We ran DFT-r2SCAN on YScTi4Co2 [Pm, no. 6] (superlattice, 1/1 stacking) and found that its average bond length from Sc to its 2 closest atoms is 2.697 Å and its average bond length from Y to its 2 closest atoms is 2.735 Å.